First-principles data

HSE03 run on PtGeS2Se (C2/m) finished: calculated width of the largest electronic gap close to EF = 1.606 eV, calculated HOMO-LUMO energy gap ΔEHL = 1.606 eV
HSE06 run on baddeleyite-type TiO2 (P21/c), Te_Ti defect, 1 of 16 replaced finished: calculated width of the largest electronic gap close to EF = 2.672 eV, calculated HOMO-LUMO energy gap ΔEHL = 2.672 eV; vs measured: TiO2 (TiO2(B)): band gap 3.0 eV (n-type)
HSE06 run on SnGe3SeTe3 (Pm), In substituting for Sn, 1 in 4 finished: calculated width of the largest electronic gap close to EF = 0.343 eV, calculated HOMO-LUMO energy gap ΔEHL = 0.000 eV
HSE06 run on Ga3B2As5 (Imm2), neutral V_As defect (next to 2 B and 2 Ga), 50 atoms per supercell finished: calculated width of the largest electronic gap close to EF = 0.282 eV, calculated HOMO-LUMO energy gap ΔEHL = 0.000 eV, total spin magnetic moment of the cell = 1 Bohr magnetons, largest on-site spin moment = 0.216 Bohr magnetons
HSE12s run on wurtzite BP (P63mc) finished: calculated width of the largest electronic gap close to EF = 1.637 eV, calculated HOMO-LUMO energy gap ΔEHL = 1.637 eV; vs measured: BP (phase not stated): band gap 2.1 eV (approximate value)
rVV10 run on Zn4Se3Te (Pmm2), Br_Te defect, 1 of 4 replaced finished: calculated width of the largest electronic gap close to EF = 0.780 eV, calculated HOMO-LUMO energy gap ΔEHL = 0.000 eV
TM run on Sn2Cd2P3Sb (C2) finished: calculated width of the largest electronic gap close to EF = 0.275 eV, calculated HOMO-LUMO energy gap ΔEHL = 0.275 eV
PBEsol run on lithium aluminum molybdenum oxide LiAlMo2O8 (P-1), vanadium on the Mo site (site 1 of 2), 1 of 8 replaced finished: calculated width of the largest electronic gap close to EF = 3.052 eV, calculated HOMO-LUMO energy gap ΔEHL = 0.182 eV
B1WC run on hexagonal Gd2O3 (P-3m1), Sr_Gd defect, 1 of 12 replaced finished: calculated width of the largest electronic gap close to EF = 4.688 eV, total spin magnetic moment of the cell = 76 Bohr magnetons, largest on-site spin moment = 6.829 Bohr magnetons; vs measured: undoped Gd2O3 (cubic, Ia-3): band gap 5.4 eV
HSE06 run on SiN2 (Pa-3), Bi substituting for Si, 1 in 16 finished: calculated width of the largest electronic gap close to EF = 2.265 eV, calculated HOMO-LUMO energy gap ΔEHL = 0.857 eV, total spin magnetic moment of the cell = 1 Bohr magnetons, largest on-site spin moment = 0.159 Bohr magnetons
DD-r2SCANH run on potassium neodymium tungsten oxide KNdW2O8 (C2/m), neutral V_W defect (4-fold site), 24 atoms per supercell (remark: doubtful: the result may owe much to the strain of another method's geometry) finished: calculated width of the largest electronic gap close to EF = 3.793 eV, calculated HOMO-LUMO energy gap ΔEHL = 3.793 eV
LDA run on 15R-SiC, Nb_Si defect (site 2 of 5), 1 of 20 replaced (remark: doubtful: the moment doesn't fit the electron count, so bands are partly filled on this k-mesh) finished: calculated width of the largest electronic gap close to EF = 1.777 eV, calculated HOMO-LUMO energy gap ΔEHL = 0.000 eV; vs measured: undoped SiC (15R, R3m): band gap 3.0 eV (indirect)
r2SCAN+D3(BJ) run on barium silver fluoride BaAgF5 (P-1), neutral V_F defect (site 3 of 5), 28 atoms per supercell (remark: doubtful: a label or description may not fit the structure that was computed) finished: calculated width of the largest electronic gap close to EF = 3.699 eV, calculated HOMO-LUMO energy gap ΔEHL = 0.320 eV
HSE06 run on ZrCs2Br5I (I4mm), neutral V_I defect, 36 atoms per supercell finished: calculated width of the largest electronic gap close to EF = 3.124 eV, total spin magnetic moment of the cell = 1 Bohr magnetons, largest on-site spin moment = 0.645 Bohr magnetons
HSE06 run on magnesium zinc oxide Mg7ZnO8 (P4/mmm) finished: calculated width of the largest electronic gap close to EF = 4.864 eV, calculated HOMO-LUMO energy gap ΔEHL = 4.864 eV
B3PW91 run on indium gallium aluminum nitride In2GaAlN4 (P-42m), neutral V_Ga defect, 32 atoms per supercell (remark: doubtful) finished: calculated width of the largest electronic gap close to EF = 1.033 eV, calculated HOMO-LUMO energy gap ΔEHL = 1.033 eV
GW (G0W0 from r2SCAN) run on Al4InP3Sb2 (R3m) finished: calculated width of the largest electronic gap close to EF = 1.161 eV, calculated HOMO-LUMO energy gap ΔEHL = 1.161 eV
PBEsol run on KVS2O8 (R-3) finished: calculated width of the largest electronic gap close to EF = 2.351 eV, calculated HOMO-LUMO energy gap ΔEHL = 0.149 eV
HSE06 run on magnesium palladium copper oxide MgPdCuO4 (Imma) finished: calculated width of the largest electronic gap close to EF = 1.792 eV, calculated HOMO-LUMO energy gap ΔEHL = 1.792 eV, largest on-site spin moment = 0.725 Bohr magnetons
LC-ωPBE run on Ba4SbSe2Br (I4/mmm), S_Se defect, 1 of 8 replaced finished: calculated width of the largest electronic gap close to EF = 5.697 eV, calculated HOMO-LUMO energy gap ΔEHL = 5.697 eV
r²SCAN run on Co2Na5S4Br (Imm2) finished: calculated width of the largest electronic gap close to EF = 1.611 eV, calculated HOMO-LUMO energy gap ΔEHL = 1.611 eV
r2SCAN0 run on francium silver indium chloride Fr2AgInCl6 (Fm-3m), Pb_In defect, 1 of 4 replaced finished: calculated width of the largest electronic gap close to EF = 2.688 eV, total spin magnetic moment of the cell = 1 Bohr magnetons, largest on-site spin moment = 0.123 Bohr magnetons
DSH run on VBaO3Cl (Pnma), I_Cl defect, 1 of 8 replaced finished: calculated width of the largest electronic gap close to EF = 4.233 eV, calculated HOMO-LUMO energy gap ΔEHL = 4.233 eV
HSE06 run on cubic NiRbF3 finished: calculated width of the largest electronic gap close to EF = 6.139 eV, calculated HOMO-LUMO energy gap ΔEHL = 6.139 eV, largest on-site spin moment = 1.794 Bohr magnetons